{"compound": "In2Al5AsSb6", "space_group": "Imm2, No. 44", "system": "neutral O at an interstitial site (O_i), 28-atom supercell, referenced to the pure elements", "method": "PBEsol", "E_f [eV]": -2.0}
{"compound": "Mn2Rh6B (manganese rhodium boride)", "space_group": "Fm-3m, No. 225", "system": "neutral vacancy on the B sublattice (V_B), 36-atom supercell, referenced to the pure elements", "method": "PBEsol", "E_f [eV]": 0.9}
{"compound": "In4GaAlAs6 (indium gallium aluminum arsenide)", "space_group": "Pm, No. 6", "system": "neutral interstitial Al (Al_i), 24-atom supercell, referenced to the pure elements", "method": "HSE06", "remark": "doubtful: it includes the strain energy of another functional's geometry", "E_f [eV]": 2.5}
{"compound": "Ta3W2Mo2P7 (tantalum tungsten molybdenum phosphide)", "space_group": "P3m1, No. 156", "system": "neutral vacancy on the P sublattice (V_P) (site 1 of 7), 42-atom supercell, referenced to the pure elements", "method": "MACE-MPA-0 (machine-learned potential)", "E_f [eV]": 2.8}
{"compound": "intermetallic HfRuPdGa", "space_group": "I-4m2, No. 119", "system": "neutral Ga antisite on the Pd site (Ga_Pd), 32-atom supercell, referenced to the pure elements", "method": "N12", "remark": "doubtful: it includes the strain energy of another functional's geometry", "E_f [eV]": 1.5}
{"compound": "Zr3PdNi3As4 (zirconium palladium nickel arsenide)", "space_group": "Pm, No. 6", "system": "neutral Pd antisite on the Ni site (Pd_Ni) (11-fold site), 33-atom supercell, referenced to the pure elements", "method": "r2SCAN+rVV10", "remark": "doubtful: it includes the strain energy of another functional's geometry", "E_f [eV]": -0.2}
{"compound": "CsPd2F5 (cesium palladium fluoride)", "space_group": "C2/c, No. 15", "system": "neutral vacancy on the F sublattice (V_F) (site 1 of 2), 32-atom supercell, referenced to the pure elements", "method": "PET-MAD-S 1.6 (machine-learned potential)", "E_f [eV]": 2.1}
{"compound": "Ir5GaAl4", "space_group": "P4/mmm", "system": "neutral Ir-on-Al antisite (site 2 of 2), 40-atom cell, from the pure elements", "method": "MACE-MPA-0 (machine-learned potential)", "E_f [eV]": 3.5}
{"compound": "Y3Rh9Sn3Si2 (yttrium rhodium tin silicide)", "space_group": "P-62m, No. 189", "system": "neutral vacancy on the Si sublattice (V_Si), 34-atom supercell, referenced to the pure elements", "method": "r2SCAN+D3(BJ)", "E_f [eV]": 3.3}
{"compound": "MgScNi4", "space_group": "F-43m", "system": "neutral Sc vacancy, 24-atom cell, from the pure elements", "method": "MS1", "remark": "doubtful: it includes the strain energy of another functional's geometry", "E_f [eV]": 3.8}
{"compound": "ordered InP0.875Sb0.125", "space_group": "R3m, No. 160", "system": "neutral Sb antisite on the In site (Sb_In) (site 7 of 8), 48-atom supercell, referenced to the pure elements", "method": "PBEsol", "E_f [eV]": 1.4}
{"compound": "La2Ni3Ga2", "space_group": "P21/m", "system": "neutral Ni vacancy (6-fold site), 28-atom cell, from the pure elements", "method": "r2SCAN+rVV10", "E_f [eV]": 1.0}